Computed values

Within r2SCAN, tetragonal Y3PdZn2 [No. 123] is found to have a crystal density of 6.293 g/cc, a mean nearest-neighbour (NN) spacing of 3.048 Å, a unit-cell parameter a of 3.546 Å, a lattice constant c of 10.57 Å and an average Pd-site bond length (8 nearest neighbors) of 3.037 Å.
In experiments on unstrained MgO2 (Pa-3), the density is 3.3 g/cm³. cubic MgO2 (-2% biaxial strain parallel to (001)) was studied in r2SCAN, where its crystal density equals 3.421 g/cc, its mean nearest-neighbour (NN) spacing equals 1.674 Å, its minimum first-shell distance around Mg equals 2.038 Å, its maximum first-shell bond length around magnesium equals 2.082 Å and its strain along the (001) plane normal equals 1.252 %.
Within r2SCAN, tetragonal KNa2SbO4 [No. 121] is found to have a crystal density of 3.477 g/cc, a mean nearest-neighbour (NN) spacing of 2.102 Å, a unit-cell parameter a of 5.885 Å, a lattice constant c of 7.468 Å and an average K-site bond length (8 nearest neighbors) of 2.953 Å.
tetragonal MoGeSi [No. 107] was studied in r2SCAN, where its crystal density equals 7.672 g/cc, its mean nearest-neighbour (NN) spacing equals 2.615 Å, its unit-cell parameter a equals 3.260 Å, its lattice constant c equals 8.009 Å and its average Mo-site bond length (12 nearest neighbors) equals 2.759 Å.
Within r2SCAN, trigonal LaYO3 [No. 164] (2/2 superlattice) is found to have a crystal density of 6.107 g/cc, a mean nearest-neighbour (NN) spacing of 2.349 Å, a unit-cell parameter a of 3.800 Å, a lattice constant c of 11.99 Å, an average distance between La and its 7 nearest neighbours of 2.502 Å and an average distance between Y and its 7 nearest neighbours of 2.412 Å.
tetragonal Ag2CdPbTe4 [No. 121] was studied in r2SCAN, where its crystal density equals 6.234 g/cc, its mean nearest-neighbour (NN) spacing equals 2.801 Å, its unit-cell parameter a equals 6.540 Å, its lattice constant c equals 13.03 Å and its average Pb-site bond length (4 nearest neighbors) equals 2.919 Å.
Within r2SCAN, cubic LiHfPtAl [No. 216] is found to have a crystal density of 10.93 g/cc, a mean nearest-neighbour (NN) spacing of 2.719 Å, a unit-cell parameter a of 6.279 Å and an average Al-site bond length (8 nearest neighbors) of 2.719 Å.
Within r2SCAN+rVV10, ZrSn2SSe5 [P3m1] is found to have a crystal density of 5.467 g/cc, a mean nearest-neighbour (NN) spacing of 2.678 Å, a unit-cell parameter a of 3.786 Å, a lattice constant c of 18.48 Å and an average Zr-site bond length (6 nearest neighbors) of 2.691 Å.
Ge2Sb2O [Cmc21] was studied in HSE06, where its crystal density equals 5.131 g/cc, its mean nearest-neighbour (NN) spacing equals 2.153 Å, its unit-cell parameter a equals 11.39 Å, its lattice parameter b equals 6.898 Å, its lattice constant c equals 6.668 Å and its average Sb-site bond length (3 nearest neighbors) equals 2.677 Å.
Within r2SCAN, LuScN2 [P3m1] is found to have a crystal density of 8.350 g/cc, a mean nearest-neighbour (NN) spacing of 2.301 Å, a unit-cell parameter a of 3.268 Å, a lattice constant c of 15.99 Å and an average Lu-site bond length (6 nearest neighbors) of 2.337 Å.
monoclinic AuMnO2 [No. 12] was studied in r2SCAN (remark: not the ground state), where its crystal density equals 9.358 g/cc, its mean nearest-neighbour (NN) spacing equals 1.969 Å, its unit-cell parameter a equals 5.630 Å, its lattice parameter b equals 2.923 Å, its lattice constant c equals 6.285 Å and its angle between the a and c axes of the conventional cell equals 103.1 °.
rhombohedral GaAlAs2 [No. 160] was studied in HSE06, where its crystal density equals 4.461 g/cc, its mean nearest-neighbour (NN) spacing equals 2.459 Å, its unit-cell parameter a equals 4.019 Å, its lattice constant c equals 39.37 Å and its average As-site bond length (4 nearest neighbors) equals 2.461 Å.
TaIr [Cmmm] was studied in PBEsol, where its crystal density equals 19.68 g/cc, its mean nearest-neighbour (NN) spacing equals 2.746 Å, its unit-cell parameter a equals 6.609 Å, its lattice parameter b equals 6.698 Å, its lattice constant c equals 2.845 Å and its average Ta-site bond length (11 nearest neighbors) equals 2.791 Å.
monoclinic Au2HgSiS3Se [No. 8] was studied in r2SCAN, where its crystal density equals 6.923 g/cc, its mean nearest-neighbour (NN) spacing equals 2.262 Å, its unit-cell parameter a equals 8.626 Å, its lattice parameter b equals 7.682 Å, its lattice constant c equals 7.140 Å and its angle between the a and c axes of the conventional cell equals 126.0 °.
tetragonal ScTa2Al4 [No. 139] was studied in r2SCAN, where its crystal density equals 6.923 g/cc, its mean nearest-neighbour (NN) spacing equals 2.707 Å, its unit-cell parameter a equals 6.748 Å, its lattice constant c equals 5.423 Å and its average Sc-site bond length (4 nearest neighbors) equals 2.892 Å.
monoclinic ScAl2BN4 [No. 6] was studied in r2SCAN, where its crystal density equals 3.363 g/cc, its mean nearest-neighbour (NN) spacing equals 1.752 Å, its unit-cell parameter a equals 4.868 Å, its lattice parameter b equals 3.126 Å, its lattice constant c equals 5.379 Å and its angle between the a and c axes of the conventional cell equals 90.23 °.